First-principles data

EuBO3 (P2_1/m); r2SCAN; K0: 110 GPa